Co2O3F (Cmce, #64) by r2SCAN+U => bulk over shear modulus 2.09, longitudinal sound speed 7.76 km/s, transverse sound speed 4.19 km/s, mean sound speed 4.68 km/s, Debye temperature 652 K, minimum lattice thermal conductivity 2.0 W/(m K)